First-principles data

With HSE06 ΔSCF, we obtain for an N atom (bonded to 1 H at 1.01 Å, 1 Al at 1.91 Å and 2 Ga at 1.96 to 1.97 Å; bonded to the added H; 6.1 Å into the Al0.25Ga0.75N from the interface at the N face (000-1) of Al0.25Ga0.75N) at interstitial H (charge +1; 5.1 Å into the Al0.25Ga0.75N from the interface at the N face (000-1) of Al0.25Ga0.75N) in a stack of Si3N4 on the polar faces of Al0.25Ga0.75N (remark: atoms' shifts narrowly missed their lab check; one small model of the interface) a core-level N 1s binding-energy shift (relative to the same atom without the defect) of 1.38 eV.

Calculations on interstitial P in zircon (ZrSiO4) with DFT-HSE06 yield a distance from the P atom to its nearest neighbour, O (charge +3) of 1.59 Å, a distance from the P atom to its nearest neighbour, O (charge +1) of 1.74 Å, a distance from the P atom to its nearest neighbour, O (charge -1) of 1.88 Å and a distance from the P atom to its nearest neighbour, Si (charge -3) of 2.15 Å.

With ωB97X-D3(BJ), we obtain for gaseous Ni(SiHCl2)(dmap) (dmap: 1-dimethylamino-2-propoxide) (remark: a ground state's spin is unsure) a dipole moment of 5.34 D.

Calculations on the band of the O-H stretch of OH bonded to Ga (one mode per cell) at the reacting site after the step O-AlCl2* + H2O → O-AlCl(OH)* + HCl (earlier: AlCl3 monomer binds at O-H and loses Cl as HCl) on a-InGaZnO4 (6.9 OH/nm²) (cell area 1.2 nm²) with DFT-PBEsol (remark: one small patch, and a learned potential made the glass; the product may have lower forms) yield a mean length of the stretching bonds of 0.972 Å.

Calculations on the etch step (*O)2SiF2 + Cl(g) → (*O)SiClF2 + *O• (Cl• breaking the Si-O back bond, from the Si side) on α-quartz SiO2(0001) with 9.7 F per nm² (1.44 nm² cell) with transition-state theory on r2SCAN+rVV10 (remark: this method missed its lab check on barriers; semilocal DFT tends to lower or remove radicals' barriers; without the halogen atom's spin-orbit coupling) yield a log10 of the rate of crossing the barrier in s⁻¹ (from the gas at 1 Torr, per free site, 25 °C) of -15.6, a log10 of the rate of crossing the barrier in s⁻¹ (from the gas at 1 Torr, per free site, 250 °C) of -6.9 and a log10 of the rate of crossing the barrier in s⁻¹ (from the gas at 1 Torr, per free site, 600 °C) of -2.3.

With DFT-PBEsol, we obtain for CuI [F-43m, no. 216] (under [100] uniaxial tensile stress) a true tensile stress (at 1% tensile strain) of 0.27 GPa, a true tensile stress (at 2.5% tensile strain) of 0.73 GPa, a true tensile stress (at 5% tensile strain) of 1.49 GPa, a true tensile stress (at 7.5% tensile strain) of 2.32 GPa, a true tensile stress (at 10% tensile strain) of 3.19 GPa and a true tensile stress (at 12.5% tensile strain) of 4.11 GPa.

With PBE0-D3(BJ)//ωB97X-D3(BJ), we obtain for the gas-phase abstraction Pt(CH3)3Cp + CH3 → Pt(CH2)(CH3)2Cp + CH4 (remark: the same calculation in ωB97M-V missed its lab check on activation energies) an activation enthalpy at 298 K (from separated reactants, doublet path) of 30.5 kJ/mol.

With DFT-HSE06, we obtain for Si on Ga's site with added H near the interface of Al2O3 on GaN(0001) (6.1 Å deep in GaN, interface 1, Ga-face (0001) GaN/Al2O3) (remark: one site in one model; a metastable level; the passivant doesn't stay bonded at the defect; this method missed its lab check) a transition level above valence band of GaN (+1/0) of 1.39 eV.

Calculations on bulk diffusion of Al in Ir with RPBE (remark: the same calculation in r2SCAN missed its lab check) yield an energy of the substitutional Al above the most stable state of Al there of 0.00 eV and an energy of the pair of substitutional Al and a vacancy on Ir sites above the most stable state of Al there of 1.52 eV.

Calculations on F⁻-induced Si–O bond scission in the SiO2 model cluster Si(OSiH3)F2-OSiH3 in water (2 additional explicit H₂O, etchant at 1 mol L⁻¹, associative reaction path) with LC-ωPBE-D3(BJ)/SMD//B3LYP-D4 (remark: this method missed its lab check; in ωB97M-V/SMD it lies below a neighboring minimum, so is no barrier from that side) yield a Gibbs energy of the fourth transition state relative to the separated reactants (Si-O breaks, 25 °C) of 32.4 kJ/mol.

Calculations on the homogeneous gas-phase protolytic reaction between RuF5 and HCl producing RuClF4 and HF with ωB97X-D3(BJ) yield a Ru-Cl distance (new bond in the first product) of 2.14 Å, a Ru-Cl Mayer bond order (new bond in the first product) of 1.23, a Hirshfeld charge on the Ru in the first product of 0.91 e, a H-F distance (new bond in the second product) of 0.93 Å and a H-F Mayer bond order (new bond in the second product) of 0.97.

Calculations on an Y substitutional on Al complexed with a Ca substitutional on Al in alpha-Al2O3 [R-3c, no. 167] (charge 0, spin 1/2, about C1 symmetry, nucleus: O with 3 Al at 1.87 to 1.98 Å and 1 Ca at 2.47 Å, with the most spin) with DFT-HSE06 yield a net p spin on the atom (in its PAW sphere) of 0.524 electrons.

Calculations on the gas-phase abstraction PtF6 + SiCl3 → PtF5 + SiCl3F with collision theory for hard spheres 5 Å across (remark: not checked against measurements; no saddle was found, and the real rate may be far lower) yield a log10 of an upper bound on the rate constant in cm³ molecule⁻¹ s⁻¹ (100 °C, high-pressure limit) of -9.6, a log10 of an upper bound on the rate constant in cm³ molecule⁻¹ s⁻¹ (200 °C, high-pressure limit) of -9.6, a log10 of an upper bound on the rate constant in cm³ molecule⁻¹ s⁻¹ (300 °C, high-pressure limit) of -9.5 and a log10 of an upper bound on the rate constant in cm³ molecule⁻¹ s⁻¹ (400 °C, high-pressure limit) of -9.5.

With DFT-r2SCAN, we obtain for a Zn atom (bonded to 4 O; 3.58 Å from the defect) at an O vacancy holding two H (charge +2; as one H on metal and a hydroxyl; the missing O was bonded to 2 In and 2 Zn; nearest metals Zn at 1.9 Å, In at 2.4 Å, Zn at 2.7 Å, In at 2.7 Å and Zn at 3.1 Å) in amorphous In-Zn oxide (In:Zn = 1:2) (remark: such values missed their lab check; a learned potential made the glass) a quadrupole coupling C_Q of ⁶⁷Zn of 25.3 MHz and a field-gradient asymmetry η of 0.69.

Calculations on the recoil ejection of H3O from the surface of initially bare monoclinic HfO2(-111), then modified (added HBr: 10.7 per nm²) (kick along the outward normal to the group H3O as a whole, which has no covalent bonds to the surface and whose O lies 1.57 Å below the highest atom, 1.31 nm² cell at 0 K, one trajectory after a recoil of 6.125 eV) with r2SCAN molecular dynamics yield a rise of the H3O (at 50.57 fs) of 3.54 Å, a rise of the H3O (at 58.52 fs) of 4.01 Å, a rise of the H3O (at 68.17 fs) of 4.56 Å and a rise of the H3O (at 76.78 fs) of 5.02 Å.

With RPBE at r2SCAN's lattice, we obtain for As on N's site next to B on Ga's site in wurtzite GaN [P63mc] (charge +1, Cs symmetry, local vibrational mode: the 2nd highest of 7) a harmonic wavenumber of 819 cm-1.

Calculations on interstitial N in Re [P6_3/mmc, no. 194] (ground-state site, N–Re coordination number 6, nitrogen uptake from NH3 with H2 evolution) with r2SCAN+rVV10 on rescaled r2SCAN geometries (remark: the same calculation in r2SCAN missed its lab check on heats of solution) yield a solution energy (without zero-point energy) of 1.06 eV and a solution energy (with zero-point energy from r2SCAN) of 0.65 eV.

With binary-encounter-Bethe (BEB) theory on G0W0 levels//ωB97X-D3(BJ), we obtain for gaseous Al(vinyl) (name: vinylaluminium) (remark: not checked against measurements) a total electron-impact ionization cross section at 10 eV of 0.636 Å², a total electron-impact ionization cross section at 12 eV of 1.47 Å², a total electron-impact ionization cross section at 15 eV of 2.93 Å², a total electron-impact ionization cross section at 20 eV of 5.06 Å², a total electron-impact ionization cross section at 30 eV of 7.65 Å² and a total electron-impact ionization cross section at 50 eV of 9.18 Å².

With r2SCAN+rVV10, we obtain for the reaction B-N + CH3OH → B-OCH3 + H-N of one molecule with one B-N bond in amorphous Si28B24N54C8H10 cell representing SiBCN with 8 at.% H (one 1.45 Å bond, chosen for its low-lying saddle point, between the attacked B (bonded to 3 N) and the leaving N (bonded to 1 H and 2 B, at 104° and 118° to the bond)) (remark: the glass is a bond-switching model; this glass's gap and easiest reactions may be those of defects; the attacked bond doesn't fully break) a zero-point correction to the transition-state energy (relative to the free gas and the empty glass) of 0.00 eV and a zero-point correction to the reaction energy (from the free gas and the empty glass) of 0.13 eV.

Calculations on an In monovacancy complexed with a Ga substitutional on In in bixbyite In2O3 (at In sites with 6 O neighbors (average 2.19 Å) and 6 O neighbors (average 2.19 Å), spin moment 2 μB in the +1 charge state and 1 μB in the 0 charge state) with DFT-r2SCAN (remark: the same atoms are lower as another defect; such values missed their lab check) yield a relaxation energy (charge +1, from the geometry of charge 0) of 0.38 eV, a Huang Rhys factor (charge +1, from the geometry of charge 0) of 8.5, an effective phonon energy (charge +1, along the +1/0 configuration coordinate) of 30 meV, a relaxation energy (charge 0, from the geometry of charge +1) of 0.44 eV, a Huang Rhys factor (charge 0, from the geometry of charge +1) of 9.6 and an effective phonon energy (charge 0, along the +1/0 configuration coordinate) of 34 meV.

Calculations on a Cl substitutional on C complexed with an As substitutional on Si in 4H-SiC (4H polytype, charge +1, spin 1/2, on the hexagonal site of C and the hexagonal site of Si, about Cs symmetry, nucleus: Si with 4 C at 1.88 to 1.90 Å, 2.65 Å from the atom with the most spin, mean of 2 alike) with DD-PBE0 on HSE06 geometries yield a net spin on the atom (in its Voronoi cell) of 0.050 electrons.

Calculations on oxygen vacancy with incorporated nitrogen near the interface between amorphous SiO2 and the amorphous InGaZnO4 beneath it (d_int = 2.2 Å (in a-InGaZnO4, from interface #2)) with DFT-HSE06 (remark: one site in one model; the defect moves or rebonds away from this site; an unsure charge correction; a lower structure may be missing; includes a wider rearrangement of the stack; not checked against measurements) yield a binding energy (positive if bound) relative to a free N atom (charge +2 before and after) of 2.11 eV.

Calculations on the homogeneous gas-phase protolytic reaction between ReF6 and H2O2 producing Re(OOH)F5 and HF with CCSD(T)//ωB97X-D3(BJ) (remark: the same calculation in ωB97M-V missed its lab check on activation energies; strong spin-orbit coupling is left out; its basis overbinds saddles with such heavy atoms, so the barrier is probably too low) yield an activation enthalpy at 298 K (from separated reactants, doublet path) of 49.5 kJ/mol.

Calculations on the surface reaction Si2H6* → SiH3SiH2* + H* on silicon-terminated tetragonal MoSi2(112) precovered with 4.0 PF3/nm² (surface cell area 1.24 nm²) with RPBE//rev-vdW-DF2 (remark: the surface itself rearranges; the layer rearranges into a lower form than its reference; an adsorbed state may be short-lived; the layer has a lower arrangement that the search missed; counts from the reactant's rearranged layer; the top may be too high, as its layer is in a higher form than the reactant's; the search may have missed a lower arrangement of the layer; the reactant is unbound in this method, so this means little) yield an activation barrier from the adsorbed reactant of 0.66 eV.